DFT results

Q: What does PBEsol give for In7GaAs4Bi4 (Pm) (-1% uniaxial strain along [010])?
A: The volume is 32 Å³ per atom.

Task: estimate the HSE06 result for SrCaWO₅ (P1, no. 1).
Answer: calculated smallest direct gap 5.266 eV

Q: What does HSE06 give for ordered Ba₀.₅Sr₀.₅ZnSn (P3̄m1, no. 164)?
A: The density of states within about 0.2 eV of the Fermi level is 0.136 states/eV per atom.

Task: estimate the LDA result for LaMoN₃ (Ama2, no. 40).
Answer: volume 15 Å³ per atom

Task: estimate the EAM (force field) result for Mo3Co4Ni5 (P4/mmm) (-2.25% uniaxial strain along [110], other dimensions held).
Answer: uniaxial stress, positive in tension -6.782 GPa

Q: What does LDA+U give for NaPuCO₅ (P6₃/mmc, no. 194)?
A: The volume is 12 Å³ per atom.

Task: estimate the PBEsol result for ZnSb₂SeSCl₂ (Cm, no. 8).
Answer: extinction coefficient at 193 nm 1.714

Q: What does LDA+U give for FeOCl (P2/c, no. 13) (on the lattice of FeOBr)?
A: The net magnetic moment is 0.0 μB per atom.

Q: What does PET-OMat-S (machine-learned potential) give for Fe₄Ga₃Ge (P4/mmm, no. 123)?
A: The elastic constant C44 is 81.99 GPa, the Poisson's ratio (Hill average) is 0.327, the longitudinal speed of sound in a polycrystal is 5.468 km/s, the transverse speed of sound in a polycrystal is 2.773 km/s and the elastic Debye temperature is 403.1 K.

Task: estimate the vdW-DF2 result for ScZrBi (I4/mmm, no. 139) (-3% biaxial strain in the (110) plane).
Answer: volume 25 Å³ per atom

Task: estimate the PBEsol result for ZrNi₂As₂ (I4/mmm, no. 139).
Answer: density of states within about 0.2 eV of the Fermi level 0.528 states/eV per atom

Q: What does mBJ give for PbZrF₆ (Cmme, no. 67)?
A: The median energy of the optical transitions is 9.871 eV.

Q: What does HSE06 give for Cd2Ga2O5 (R3m) (+5.4% shear strain between [0001] and [11-20])?
A: The calculated band gap is 1.3 eV.

Q: What does HSE06 give for KCN₅O₂ (Cc, no. 9) (-0.5% biaxial strain in the (001) plane) (remark: doubtful)?
A: The mean electron effective mass is 5.75 electron masses.

Q: What does PBEsol give for Al3NiS6 (R-3)?
A: The net magnetic moment is 0.1 μB per atom.

Q: What does PBEsol give for Ge₃Si₂C (Cm, no. 8) (+2% biaxial strain in the (001) plane)?
A: The density of states within about 0.2 eV of the Fermi level is 0.090 states/eV per atom, the energy relative to the unstrained cell is 8.269 meV/atom and the mean in-plane stress, positive in tension is 3.810 GPa.

Q: What does LDA give for HgPbZn2Te4 (C2/m)?
A: The density of states within about 0.2 eV of the Fermi level is 0.342 states/eV per atom.

Q: What does r²SCAN give for KAsS₃ (Immm, no. 71)?
A: The formation energy is -0.6 eV per atom.

Q: What does LDA give for MnCoZrSi₂ (I4̄m2, no. 119) (remark: doubtful)?
A: The shear modulus (Hill average) is 89.18 GPa, the Young's modulus (Hill average) is 233.4 GPa, the elastic constant C11 is 289.7 GPa, the elastic constant C12 is 150.3 GPa, the elastic constant C13 is 164.3 GPa and the elastic constant C33 is 292.2 GPa.

Q: What does LDA+U give for CoFCl (P21/m) (spins parallel)?
A: The net magnetic moment is 1.0 μB per atom.

Task: estimate the HSE06 result for Au₄AgGa (Cmmm, no. 65).
Answer: bulk modulus 125 GPa

Task: estimate the PBEsol result for Mn₃Si (Fm3̄m, no. 225) (-0.5% biaxial strain in the (001) plane) (remark: doubtful).
Answer: orbital moment of the most magnetic element 0.011 μB, energy relative to the unstrained cell 0.597 meV/atom and mean in-plane stress, positive in tension -1.487 GPa

Task: estimate the PBEsol result for HfSb (R3m, no. 160).
Answer: formation energy -0.4 eV per atom

Q: What does PET-MAD-S 1.6 (machine-learned potential) give for Ba2Cu2HfS5 (C2/m)?
A: The volume is 22 Å³ per atom.